Computed values

When InGa₂Al₂As₅ in #44 is calculated with r2SCAN, the bulk elastic modulus is 71 GPa.
When NaAg₄I₅ in #139 is calculated with PBEsol, the bulk elastic modulus is 38 GPa.
We ran PET-OMAD-S (machine-learned potential) on palladium diantimonide (PdSb₂) in #58 and found that its bulk elastic modulus is 89 GPa.
We ran PBEsol on NbRhPtZn in #119 and found that its bulk elastic modulus is 235 GPa.
When RhIn₂ in #225 is calculated with HSE06, the bulk elastic modulus is 105 GPa.
When Sr₂ZnCdO₂Te₂ in #8 is calculated with PBEsol, the bulk elastic modulus is 47 GPa.
We ran PBEsol on CaMgGa₂ in #225 and found that its bulk elastic modulus is 46 GPa.
We ran vdW-DF2 on KGaF3 in P-1 and found that its bulk elastic modulus is 24 GPa.
When Na₂LaBiSe₃S in #6 is calculated with PBEsol, the bulk elastic modulus is 38 GPa.
We ran HSE06 on MgPt₆Cu in #225 and found that its bulk elastic modulus is 221 GPa.
When BeZnSi₂Sb₃P in #1 is calculated with PBEsol, the bulk elastic modulus is 66 GPa.
When Sc₂InAlN₄ in #12 is calculated with PET-OMAD-S+D3(BJ) (machine-learned potential), the bulk elastic modulus is 207 GPa.
We ran PBEsol on YPdAs in #216 and found that its bulk elastic modulus is 106 GPa.
We ran r2SCAN on Nb3Bi in Pm-3n and found that its bulk elastic modulus is 169 GPa.
We ran PET-OMat-S (machine-learned potential) on MgZn₇S₄Se₄ in #156 and found that its bulk elastic modulus is 60 GPa.
We ran MACE-MPA-0 (machine-learned potential) on EuMg₂Au in #63 and found that its bulk elastic modulus is 41 GPa.